{"formula": "TiPd₄Zn₃", "sg": "#139", "case": "(114) slab, slab: large", "xc": "r²SCAN", "C adsorption energy (r2SCAN) [eV]": 3.30, "*CH₃ adsorption energy ΔE from r2SCAN [eV]": 0.33, "atomic carbon adsorption energy minus CH₃ adsorption energy from the r²SCAN meta-GGA [eV]": 2.97}
{"formula": "CePd2As2", "sg": "I4/mmm", "case": "(103) surface", "xc": "r²SCAN", "C adsorption energy (r2SCAN) [eV]": 3.308, "*CH₃ adsorption energy ΔE from r2SCAN [eV]": 0.87, "atomic carbon adsorption energy minus CH₃ adsorption energy from the r²SCAN meta-GGA [eV]": 2.44}
{"formula": "MgCu2-type HfMo₂", "xc": "r²SCAN", "C adsorption energy (r2SCAN) [eV]": 0.21}
{"formula": "Pt₄Cu₇", "sg": "#2", "xc": "r²SCAN", "C adsorption energy (r2SCAN) [eV]": 2.631, "*CH₃ adsorption energy ΔE from r2SCAN [eV]": 0.42, "atomic carbon adsorption energy minus CH₃ adsorption energy from the r²SCAN meta-GGA [eV]": 2.21}